## α-cristobalite SiO$_2$(101) slab with single (Q3) silanols at a coverage of 4.9 nm⁻², C atom (in C5H15N2O3Sn; bonded to 3 H and N; one of 4 alike) of the adsorbed product of the step O-SnMe(NMe2)2* + O3 → O-Sn(NMe2)2(OOOMe)* (earlier: SnMe(NMe2)3 binds at O-H and loses NMe2 as HNMe2), surface coverage 0.61 nm⁻²
PBEsol ΔSCF on r2SCAN+rVV10 geometries results
remark: not checked against measurements; the product may have lower forms
core-level C 1s binding-energy shift (relative to C bonded to 3 H and N in gaseous SnMe(NMe2)3): 0.50 eV

## bare (001) surface of monoclinic HfO$_2$, C atom (in C10H30N5Ta; bonded to 3 H and N; one of 10 alike) of reacted Ta(NMe2)5 (split into C8H24N4Ta (on Hf and O) and C2H6N (on Hf)), surface coverage 0.95 nm⁻²
HSE06 ΔSCF on r2SCAN+rVV10 geometries results
remark: not checked against measurements; the surface is metastable, as it has a lower form; includes a rearrangement of the slab; other products may be lower
core-level C 1s binding-energy shift (relative to C bonded to 3 H and N in gaseous Ta(NMe2)5): -0.08 eV

## Al$_2$O$_3$ (amorphous, 7.2 surface F per nm²), C atom (bonded to 2 H, C and Ga; one of 2 alike) of intact adsorbed GaEt3, surface coverage 0.90 nm⁻²
PBEsol ΔSCF on r2SCAN+rVV10 geometries results
remark: not checked against measurements; one small patch, and a learned potential made the glass; the surface is metastable, as it has a lower form; a bond of the surface opens
core-level C 1s binding-energy shift (relative to C bonded to 2 H, C and Ga in gaseous GaEt3): 0.35 eV

## SiO$_2$ on the {0001} faces of 4H-SiC (structural model 4), C atom (bonded to 1 H at 1.08 Å, 1 C at 1.55 Å and 2 Si at 1.85 to 1.93 Å; 1.2 Å from the defect's centre; 1.5 Å into the 4H-SiC from the interface at the Si face (0001) of 4H-SiC) at a regular C-C bond with added 2 F (charge 0; 0.4 Å into the 4H-SiC from the interface at the Si face (0001) of 4H-SiC) in a stack
HSE06 ΔSCF results
remark: atoms' shifts narrowly missed their lab check; one small model of the interface; a bond of the stack has broken; the named bond stays whole, and another breaks
core-level C 1s binding-energy shift (relative to the mean line inside the 4H-SiC without the defect): 0.45 eV